Computed values

PET-MAD-S 1.6 (machine-learned potential) run on trigonal Zn3Hg3S4Se2 (P3m1), Br_Se defect (next to 4 Hg), 1 in 6 finished: ΔE_sub = -0.4 eV
DFT (PBEsol) run on orthorhombic HfTi2CN2 (Imm2), Pb_Ti defect (site 2 of 2), 1 in 10 finished: ΔE_sub = 8.2 eV
DFT-LDA run on α-cristobalite SiO2 (P41212), Ge substituting for Si, 1 in 8 (remark: doubtful) finished: ΔE_sub = 3.8 eV
DFT-LDA run on epsilon-MoO3, W_Mo defect, 1 in 8 (remark: doubtful: it includes the strain energy of another functional's geometry) finished: ΔE_sub = -0.7 eV
r2SCAN meta-GGA run on rock-salt TiN, H_N defect, 1 in 16 finished: ΔE_sub = 2.8 eV
DFT (PBEsol) run on B2NAs (P-4m2), S substituting for As, 1 in 8 (remark: doubtful: it includes the strain energy of another functional's geometry) finished: ΔE_sub = -0.4 eV
MACE-MPA-0 (machine-learned potential) run on rhombohedral ordered In0.4Al0.6P0.8As0.2 (R3m), Sn_In defect (next to 4 P), 1 in 8 finished: ΔE_sub = 0.6 eV
MACE-MPA-0 (machine-learned potential) run on B1 ScS, P_S defect, 1 in 16 finished: ΔE_sub = 0.4 eV
DFT (PBE) run on tetragonal AlNaGe (P4/nmm), Sn_Ge defect, 1 in 8 finished: ΔE_sub = 0.3 eV
PET-OMAD-S (machine-learned potential) run on rhombohedral ordered CoSi0.25Ge0.75 (R3), Sb_Si defect, 1 in 4 finished: ΔE_sub = 2.0 eV
DFT (PBEsol) run on trigonal HgCd2F6 (P-3m1), In_Cd defect, 1 in 8 finished: ΔE_sub = -1.0 eV
r2SCAN meta-GGA run on tetragonal Ti4Zr4N5 (P-4m2), Pb_Ti defect (site 1 of 2), 1 in 8 finished: ΔE_sub = 2.2 eV
PET-OMat-S (machine-learned potential) run on MgCdTe2 (P3m1), Sb substituting for Te (next to 3 Cd and 1 Mg), 1 in 18 finished: ΔE_sub = 1.3 eV
DFT-LDA run on pyrite-type RhTe2, I_Te defect, 1 in 16 (remark: doubtful: it includes the strain energy of another functional's geometry) finished: ΔE_sub = 0.2 eV
DFT-LDA run on rhombohedral Sn2CuAuNi4 (R-3m), Cd_Sn defect, 1 in 8 (remark: doubtful: it includes the strain energy of another functional's geometry) finished: ΔE_sub = 0.6 eV
DFT-LDA run on Y2GeSiO7 (Cm), N substituting for O (site 5 of 5), 1 in 21 (remark: doubtful: it includes the strain energy of another functional's geometry) finished: ΔE_sub = 5.2 eV
SevenNet-l3i5+D3(BJ) (machine-learned potential) run on trigonal ZnCd2Te3 (P3m1), Li_Zn defect, 1 in 4 finished: ΔE_sub = -0.7 eV
WC run on rh-In2O3, Mo_In defect, 1 in 16 (remark: doubtful: it includes the strain energy of another functional's geometry) finished: ΔE_sub = 0.7 eV
optB86b-vdW run on orthorhombic AsSbSe3 (Pnma), Sn_Sb defect, 1 in 8 (remark: doubtful: it includes the strain energy of another functional's geometry) finished: ΔE_sub = 0.0 eV
r²SCAN+D3(BJ)-ATM run on triclinic SbI3Cl8 (P-1), Se_Cl defect (site 2 of 4), 1 in 24 (remark: doubtful: it includes the strain energy of another functional's geometry) finished: ΔE_sub = 1.4 eV
DFT (PBEsol) run on monoclinic MoSi3C4 (Cm), Ga_Si defect (site 5 of 6), 1 in 12 (remark: doubtful: it includes the strain energy of another functional's geometry) finished: ΔE_sub = 1.4 eV
DFT (PBEsol) run on tetragonal ordered Ge0.5SiSn0.5C (I-4m2), Ga_Ge defect, 1 in 5 finished: ΔE_sub = 0.2 eV
MACE-MPA-0+D3(BJ) (machine-learned potential) run on hexagonal ordered Ge1.5Si1.5N4 (P-6), In_Ge defect, 1 in 6 finished: ΔE_sub = 2.6 eV
DFT (PBE) run on Sc3InN4 (C2/m), Sn substituting for In, 1 in 6 finished: ΔE_sub = 0.4 eV
DFT (PBEsol) run on rhombohedral ordered Ge0.75Si0.25 (R3m), As_Ge defect (next to 4 Ge), 1 in 21 finished: ΔE_sub = 0.5 eV
DFT (PBE) run on calcite-type ScBO3, Ge_B defect, 1 in 8 finished: ΔE_sub = 4.7 eV
DFT (PBEsol) run on η2-CuAl, Zn_Cu defect (site 3 of 3), 1 in 15 finished: ΔE_sub = 0.7 eV
MACE-MPA-0 (machine-learned potential) run on ScGeSbTe4 (R3m), Hg substituting for Sb, 1 in 4 (remark: doubtful: it includes the strain energy of another functional's geometry) finished: ΔE_sub = -0.2 eV
DFT (PBE) run on InP (I-4m2), Zn substituting for In, under +2% of biaxial strain in the (001) plane, 1 in 16 (remark: doubtful: it includes the strain energy of another functional's geometry) finished: ΔE_sub = 0.6 eV
rev-vdW-DF2 run on hexagonal ReHfS2Se2 (P-6m2), As_Se defect, under +2.4% of biaxial strain in the (0001) plane (on the ordered crystal's own axes), 1 in 8 finished: ΔE_sub = 2.0 eV
DFT (PBE) run on trigonal SnNbHfS6 (P3m1), P_S defect (site 5 of 6), 1 in 24 (remark: doubtful: it includes the strain energy of another functional's geometry) finished: ΔE_sub = 1.3 eV
PET-OMat-S (machine-learned potential) run on Ga3AlP4 (P-4m2), Sb substituting for P (next to 4 Ga), 1 in 16 finished: ΔE_sub = 1.1 eV